Calculated properties

We ran r2SCAN+rVV10 on Pca21-phase ZrO2 with calcium on 3.12% of its cation sites, 1.56% of its O sites vacant to compensate and a further 3.12% vacant without compensation (zero stress, single Zr31CaO61 SQS, homogeneous polarization switching via Pbcm, O ions crossing the cation planes) and found that its mean anion displacement relative to the cations is 0.725 Å and its effective anion charge averaged over the switching path is -2.00 e.

We ran HSE06 on Re on Mg's site in MgO (space group Fm-3m) (net spin 2 μB at charge +3 and 3 μB at charge +2) (remark: such values missed their lab check) and found that its emission FWHM at 0 K for electron capture in charge state +3 is 0.75 eV.

When Ti-doped Pbcn HfO2 (12.5 cat.% Ti) (in-plane lattice fixed to the polar phase's (111) plane at +2% biaxial strain, most stable orientation of this phase, one Hf28Ti4O64 special quasirandom structure) is calculated with r2SCAN+rVV10, the average Bader charge of Ti is 2.38 e, the average Bader charge of Hf is 2.74 e and the average Bader charge of O is -1.35 e.

We ran HSE06 on an O vacancy with added 2 H near the interface of amorphous HfO2 on amorphous SiO2 (1.2 Å into the amorphous HfO2 from interface 1) (remark: one site in one model; a metastable level; the passivant doesn't stay bonded at the defect; this method missed its lab check) and found that its trap energy ET − EV for the +4/+3 transition, with respect to the a-HfO2 valence band is 4.12 eV and its trap energy ET − EV for the +3/+2 transition, with respect to the a-HfO2 valence band is 1.55 eV.

When an ordered monolayer of the thiol C12H10S (R-SH → RS* + ½ H2, R = biphenyl-4-yl) on bare Co(0001) substrate (packing density 4.76 molecules/nm², 2 per supercell) is calculated with rev-vdW-DF2 (remark: not checked against measurements), the ΔE_rxn per molecule (vs uncoated surface + gas, negative if favourable) is -2.32 eV, the monolayer formation energy per unit area from the uncoated surface and the gas (negative if favourable) is -11.1 eV/nm² and the work function of the surface without the monolayer is 5.23 eV.

When Al on the Ti site (Al_{Ti}) in anatase titanium(IV) oxide (space group I4_1/amd) (net spin moment: 2 μB for charge +1, 1 μB for charge 0) is calculated with DD-r2SCAN (remark: the same atoms are lower as another defect; such values missed their lab check), the effective harmonic phonon energy of the q = +1 potential energy curve in the +1/0 configuration coordinate diagram is 38 meV, the lattice relaxation energy in charge state 0, starting from the relaxed structure of charge state +1 is 1.41 eV, the Huang–Rhys factor in charge state 0, starting from the geometry of charge state +1 is 29, the effective harmonic phonon energy of the q = 0 potential energy curve in the +1/0 configuration coordinate diagram is 43 meV and the emission FWHM at 0 K for electron capture in charge state +1 is 0.61 eV.

We ran PBEsol on r2SCAN geometries on vacancy-mediated La diffusion in cubic nickel disilicide (space group Fm-3m) (replacing silicon, with a silicon-site vacancy as its partner) (remark: not checked against measurements) and found that its vacancy–solute binding energy, positive for attraction is 2.88 eV.

We ran HSE06 on r2SCAN+rVV10 geometries on a free-standing (100) film of 6 cation layers cut from antipolar orthorhombic (Pbca) HfO2 (indexed on a 10.0 × 5.2 × 5.0 Å cell, at -1.5% biaxial strain, bare) (remark: not checked against measurements; it may have no barrier to the lower form; only metastable) and found that its γ_surf (mean of both faces, relative to the equally strained crystal) is 2.02 J m⁻², its ΔE vs. unstrained bulk m-phase (P21/c) is 616.3 meV per cation and its magnitude of the vacuum-level step across the film is 0.35 eV.

We ran rev-vdW-DF2//r2SCAN+rVV10 on the reaction OH(surface) + 1/2 F2(g) → F(surface) + 1/2 O2(g) + 1/2 H2(g) on hydroxylated tetragonal SrTiO3(001) surface with SrO termination in reconstructed form, carrying OH that bridge two Sr and lattice OH, after 5.0 OH per nm² were exchanged for F (1.21 nm² surface cell) (remark: not checked against measurements) and found that its mean energy change of the reaction on going from zero to this coverage is -0.92 eV.

When a N–Ti defect pair (N_{O}–Ti_{Zr}) in monoclinic zirconium(IV) oxide (space group P2_1/c) (charge 0, spin 1/2, on the O site with 3 Zr at a mean 2.09 Å, about C1 symmetry, nucleus: Ti with 6 O at 1.86 to 2.35 Å and 1 N at 1.96 Å, part of the defect, 1.96 Å from the atom with the most spin) is calculated with DD-PBE0 on HSE06 geometries (remark: transition-metal guests' couplings missed their lab check; this charge is never the stable one; the orbital term is left out, and may be large), the axial component of the ⁴⁷Ti hyperfine tensor, (A∥ − a_iso)/2 is -0.38 MHz.

When N on O's site next to a vacancy of Sc in cubic Sc2O3 (space group Ia-3) (charge +2, on the Sc site with 6 O at 2.08 to 2.16 Å) is calculated with r2SCAN (remark: such values missed their lab check), the ΔEB(O 1s) w.r.t. perfect bulk (initial-state approx., 1 atom, 3.3 Å from defect center) is 0.67 eV, the ΔEB(O 1s) w.r.t. perfect bulk (initial-state approx., 1 atom, 3.4 Å from defect center) is 0.52 eV, the ΔEB(O 1s) w.r.t. perfect bulk (initial-state approx., 1 atom, 3.8 Å from defect center) is 0.51 eV, the O 1s core-electron binding energy shift ΔCEBE referenced to defect-free bulk (initial-state model, mean of 2 atoms at a distance of 5.0 Å from the defect centre) is 0.64 eV and the ΔEB(O 1s) w.r.t. perfect bulk (initial-state approx., 1 atom, 5.2 Å from defect center) is 0.63 eV.

We ran RPBE on r2SCAN geometries on Sn on N's site in Ta4N3 (space group I4/mmm) (vacancy-ordered rock-salt structure, the lowest of the inequivalent sites) (remark: not checked against measurements) and found that its Sn impurity formation energy, referenced to bulk Sn and N2 is 9.55 eV.

When the fourth intermediate in the aqueous cleavage of the Si-N bond of Si(NH2)2(OH)-NH2 (a cluster model of silicon nitride) by HF with H3PO4 (3 further explicit waters, etchant at 1 mol/L, its parts already together, associative path; at this point: adduct) is calculated with ωB97M-V/SMD//B3LYP-D4, the WBI of the Si–N bond to the leaving group is 0.51, the charge of the central Si in Knizia's intrinsic atomic orbital scheme is 1.89 e, the net atomic charge of the leaving N from IAO population analysis is -0.79 e and the Si-F WBO (newly formed bond) is 0.61.

We ran HSE06 on r2SCAN+rVV10 geometries on a free-standing (100) film of 6 cation layers cut from antipolar orthorhombic (Pbca) Hf0.5Zr0.5O2 (indexed on a 10.0 × 5.2 × 5.1 Å cell, Hf and Zr in alternate planes, at +3% biaxial strain, bare) (remark: not checked against measurements; it may have no barrier to the lower form; only metastable) and found that its γ_surf (mean of both faces, relative to the equally strained crystal) is 1.64 J m⁻², its ΔE vs. unstrained bulk m-phase (P21/c) is 619.5 meV per cation and its magnitude of the vacuum-level step across the film is 0.00 eV.

When dissociative ionization of gaseous SeCl(NiPr2) by electron impact to give SeCl, rearranged NiPr2⁺ and 2 outgoing electrons is calculated with B2GP-PLYP-D3(BJ)//ωB97X-D3(BJ) (remark: not checked against measurements), the thermochemical threshold Eth(0 K) is 6.96 eV.

We ran TASK on r2SCAN geometries on V-doped 4H-SiC (P6₃mc, 3.0×10²¹ cm⁻³, 6.25% of Si sites substituted) (periodic array of neutral dopants, site beside 4 C (quasi-cubic), at the undoped r2SCAN lattice, no spin-orbit coupling) (remark: not checked against measurements) and found that its E − E_VBM of the second-lowest majority-spin V d level in the conduction band, band average is 5.09 eV, its lowest energy of the second-lowest majority-spin V d-like level lying in the conduction band, measured from the valence-band maximum is 4.26 eV, its highest energy of the second majority-spin V d-like level from the bottom in the conduction band above the top of the valence band is 5.87 eV, its filling of the second-lowest majority-spin V d level in the conduction band is 0.0 % and its V projection of the second-lowest majority-spin V d-like band in the CB is 33 %.

When Si2H6 on the bare aluminum (111) surface (adsorbed as the whole molecule, 0.91 per square nanometre) is calculated with vdW-DF2 (remark: the same calculation in r2SCAN+rVV10 missed its lab check), the adsorbate binding energy Eb (more negative = stronger binding) is -0.29 eV.

When an O atom (bonded to 2 Ga and 1 Zn; 2.79 Å from the defect) at an O vacancy (charge +2; the missing O was bonded to 1 In and 2 Ga; nearest metals Ga at 2.4 Å, In at 2.5 Å, Ga at 2.5 Å, Zn at 2.9 Å and Zn at 3.3 Å) in amorphous In-Ga-Zn oxide (In:Ga:Zn = 1:3:2) is calculated with LAK on r2SCAN geometries (remark: such values missed their lab check; a learned potential made the glass), the NQCC C_Q for ¹⁷O is 3.52 MHz.

When an O atom (bonded to 1 Ga and 3 Zn at 1.82 to 2.13 Å) in amorphous oxide of Ga and Zn in the atomic ratio 1:1 (quenched structure 6, no defects) is calculated with r2SCAN with semicore states (remark: such values missed their lab check; a learned potential made the glass), the NQCC C_Q for ¹⁷O is 3.12 MHz.

We ran r2SCAN+rVV10 + harmonic transition-state theory on rescaled rev-vdW-DF2 geometries and vibrations on Cl ingress at the Al-terminated (110) face of Al3Ti (1.4 Cl atoms/nm², from the most stable surface site to the most stable site 2.15–5 Å below the surface) (remark: not checked against measurements; the saddle leads to a state with a displaced host atom) and found that its log10 of the rate coefficient in 1/s at 200 °C is -52.5, its log10 of the rate coefficient in 1/s at 300 °C is -41.3 and its log10 of the rate coefficient in 1/s at 400 °C is -33.5.

When pentakis(dimethylamino)tantalum(V) adsorbed on clean titanium(0001) (adsorbed as the whole molecule, 0.84 per square nanometre) is calculated with r2SCAN+rVV10 (remark: partly dissociated, with a bond stretched by over 18%; may include a change of the slab's magnetic state; the slab's magnetism is unchecked; the slab's magnetism is probably much exaggerated; at best metastable, as a reacted form is lower in r2SCAN+rVV10), the Δφ upon adsorption is -1.19 eV and the absolute Hirshfeld spin moment of the adsorbate is 0.93 Bohr magnetons.

We ran harmonic transition-state theory on rev-vdW-DF2 on bond scission in Al(C2H5)3* to give Al(C2H5)2* and C2H5* on Al-terminated Al3Ta(110) with a pre-existing Cl adlayer of 7.2 atoms per nm² (surface cell area 1.4 nm²) (remark: this method missed its lab check on clean surfaces' barriers; the surface itself rearranges; the layer rearranges into a lower form than its reference; the barrier may be far too high, as the path may not begin at the reactant's lowest pose; counts from the reactant's rearranged layer; the top may be too high, as its layer is in a higher form than the reactant's; may include a further rebuilding of the surface; may be too fast, as any rise to the separated fragments isn't counted) and found that its log10(kf/s⁻¹) at 200 °C is 4.1, its log10(kf/s⁻¹) at 300 °C is 5.3 and its log10(kf/s⁻¹) at 400 °C is 6.2.

When the O atom (of those within 4 Å) whose 1s level changes most at an O vacancy (charge +2) in amorphous In-Zn oxide (In:Zn = 2:1) is calculated with LAK on r2SCAN geometries (remark: such values missed their lab check; a learned potential made the glass; some sites aren't minima in HSE06; some sites include a lasting rearrangement of the glass), the mean magnitude of the ¹⁷O quadrupolar coupling constant C_Q over 35 sites is 2.94 MHz, the smallest absolute ¹⁷O quadrupole coupling constant C_Q among 35 sites is 1.26 MHz, the highest absolute value of C_Q(¹⁷O) across 35 sites is 5.48 MHz, the site-to-site variation in the absolute ¹⁷O quadrupole coupling constant C_Q (1σ, 35 sites) is 1.16 MHz, the ¹⁷O C_Q magnitude (mean of the 4 sites with 2 In and 1 Zn neighbors) is 4.80 MHz and the ¹⁷O C_Q magnitude (mean of the 3 sites with 2 In and 2 Zn neighbors) is 2.01 MHz.

We ran r2SCAN on an O atom (bonded to 2 In, 1 Ga and 1 Zn; 2.64 Å from the defect) at an O vacancy with one H 3.6 Å away (charge -1; as H on metal; the missing O was bonded to 2 In and 1 Zn; the metals nearest to the vacant site are In at 1.6 Å, In at 2.1 Å, In at 2.2 Å, Zn at 2.6 Å and Zn at 3.1 Å) in amorphous mixed oxide of indium, gallium and zinc in the atomic proportions 3:1:1 (remark: such values missed their lab check; a learned potential made the glass; it may ionize in a larger cell; metals trap two of the electrons, and in HSE06 such forms are almost never as stable as charge +1) and found that its NQCC C_Q for ¹⁷O is -0.71 MHz and its ηQ is 0.43.

We ran LAK with a full core hole on r2SCAN geometries on a random O atom in amorphous In-Ga oxide (In:Ga = 1:2) (defect-free) (remark: such values missed their lab check; a learned potential made the glass) and found that its 1σ spread of the O K-edge absorption centroid over 64 sites is 0.33 eV, its O K-edge XAS centroid (528–548 eV, 1 eV broadening, calibrated to the measured ZnO peak, averaged over the 12 O sites bonded to 3 Ga) is 538.88 eV, its normalized first moment of the O K-edge XAS (528 to 548 eV, 1 eV broadening, aligned to the measured ZnO peak), averaged across the 16 sites with bonds to 2 In and 1 Ga is 538.44 eV, its normalized first moment of the O K-edge XAS (528 to 548 eV, 1 eV broadening, aligned to the measured ZnO peak), averaged across the 8 sites with bonds to 2 In and 2 Ga is 538.53 eV, its normalized first moment of the O K-edge XAS (528 to 548 eV, 1 eV broadening, aligned to the measured ZnO peak), averaged across the 4 sites with bonds to 3 In and 1 Ga is 538.56 eV and its normalized first moment of the O K-edge XAS (528 to 548 eV, 1 eV broadening, aligned to the measured ZnO peak), averaged across the 21 sites with bonds to 1 In and 2 Ga is 538.74 eV.

We ran PBE0-D3(BJ) on r2SCAN+rVV10 geometries on the reaction Nb-O + HBr → Nb-Br + H-O of one molecule with one Nb-O bond in vitreous Nb2O5 (one representative site, d(Nb–O) = 1.91 Å, ∠Nb–O–Nb = 151°, attacked Nb bound to 5 O, leaving O to 2 Nb) (remark: a learned potential made the glass) and found that its theoretical Eg (Γ point, unreacted cell without the molecule) is 5.09 eV.

We ran r2SCAN on hexagonal vanadium aluminium carbide (space group P6_3/mmc) (MAX phase, [10-10] uniaxial tension, transverse stresses relaxed) and found that its ΔV/V0 at 15% tensile strain is 8.2 %, its ΔV/V0 at 17.5% tensile strain is 9.6 %, its ΔV/V0 at 20% tensile strain is 11.0 %, its ΔV/V0 at 22.5% tensile strain is 12.3 %, its ΔV/V0 at 25% tensile strain is 13.4 % and its ΔV/V0 at 27.5% tensile strain is 14.6 %.

We ran r2SCAN+rVV10 on the band of the scissor of CH2 bonded to C and S (one mode per cell) at the reacting site after the step EtSH → SEt* + H* (EtSH dissociates at a bond to H) on adsorbate-free Cu(111) (cell area 0.9 nm²) (remark: not checked against measurements; the product may have lower forms) and found that its infrared intensity I⊥ (per cell, field perpendicular to the surface plane) is 0.2 km/mol.

When S on C's site next to interstitial F in 4H-SiC (space group P63mc) (4H polytype, charge -1, on the C site with 4 Si at 1.88 to 1.90 Å, atom: S with 4 Si at 2.20 to 2.30 Å and 1 F at 2.32 Å, part of the defect) is calculated with r2SCAN, the ground-state Bader charge of S is -1.50 e.

When an Al–vacancy defect pair (Al_{Y}–V_{O}) in cubic yttrium sesquioxide (space group Ia-3) (Y site (6 × O, 2.25–2.33 Å), q = +2) is calculated with r2SCAN, the atoms-in-molecules (AIM) charge of one yttrium atom 3.4 Å from the defect's center is 2.17 e, the atoms-in-molecules (AIM) charge of one yttrium atom 3.5 Å from the defect's center is 2.17 e, the atoms-in-molecules (AIM) charge of one oxygen atom 3.5 Å from the defect's center is -1.47 e, the atoms-in-molecules (AIM) charge of one yttrium atom 3.7 Å from the defect's center is 2.20 e, the ⟨q_Bader⟩ over 3 O atoms at 3.9 Å from the defect centre is -1.47 e and the atoms-in-molecules (AIM) charge of one yttrium atom 4.0 Å from the defect's center is 2.21 e.

When an In atom (with a share of the trapped electrons; neighbours O at 2.15, 2.25, 2.27 and 2.55 Å; nearest metal Zn at 2.73 Å; 1.64 Å from the defect) at an O vacancy with one H 3.6 Å away (charge -1; as H on metal; the missing O was bonded to 4 Zn; the metals nearest to the vacant site are Zn at 1.6 Å, In at 1.6 Å, Zn at 1.9 Å, Zn at 3.3 Å and Zn at 3.5 Å) in amorphous In-Ga-Zn oxide (In:Ga:Zn = 1:3:6) is calculated with r2SCAN (remark: a learned potential made the glass; metals trap two of the electrons, and in HSE06 such forms are almost never as stable as charge +1), the ns(defect) − ns(no defect) within the same atom's sphere is 0.20.

We ran HSE06 on Sn on the La site (Sn_{La}) in hexagonal lanthanum sesquioxide (charge -2, spin 1/2, about C1 symmetry, nucleus: La with 7 O at 2.32 to 2.81 Å, 4.03 Å from the atom with the most spin, mean of 2 alike) (remark: this charge is never the stable one; the isotropic part lacks core polarization) and found that its ¹³⁹La A-tensor principal component (smallest in magnitude) is 14.1 MHz, its ¹³⁹La A-tensor principal component (intermediate in magnitude) is 14.4 MHz and its ¹³⁹La A-tensor principal component (largest in magnitude) is 21.2 MHz.